First-principles data

| Compound | Space group | Method | Result | experiment |
|---|---|---|---|---|
| rhombohedral CoS₂O₆ | #148 | r2SCAN+U | total magnetic moment per atom 0.00 μ_B/atom | - |
| monoclinic LaCrN₃ | #15 | DFT (r2SCAN) | V/N 14.8 Å³ per atom | - |
| tetragonal ZrFeIr₄ | #139 | DFT (r2SCAN) | maximum local magnetic moment 3.15 μ_B; magnetization 0.00 T; Fermi-level spin polarization magnitude 0.0 %; energy of the lowest non-ferromagnetic order relative to the ferromagnetic state -88 meV per magnetic atom | - |
| orthorhombic Sc₂Se₃ | #70 | DFT (r2SCAN) | bulk modulus B0 52 GPa | - |
| Ge-III | - | DFT (r2SCAN) | bulk modulus B0 63 GPa | bulk modulus = 76 GPa (Ge-III, st12, pressure derivative fixed at 5, compression) |
| tetragonal K₂ZnSiTe₄ | #82 | DFT (r2SCAN) | mass density 4.00 g/cm^3; energy relative to the most stable decomposition products 20 meV/atom; atomization energy per atom 2.84 eV per atom | - |
| orthorhombic Pb₄MnO₅ | #63 | r2SCAN+U | calculated minimum vertical gap between the valence and conduction bands 1.58 eV | - |
| trigonal AlOF | #157 | r2SCAN+D4 | total magnetic moment per atom 0.00 μ_B/atom | - |
| CaNiIn4 | Cmcm | DFT (PBE) | calculated band gap 0.00 eV | - |
| ClO2 | Pbca | r2SCAN+D4 | mass density 2.39 g/cm^3; energy relative to the most stable decomposition products 200 meV/atom | - |
| tetragonal AcZn₂Ge₂ | #139 | r2SCAN+rVV10 | bulk modulus B0 77 GPa | - |
| tetragonal SrLaF₅ | #123 | hybrid DFT (HSE06) | calculated band gap 7.49 eV | - |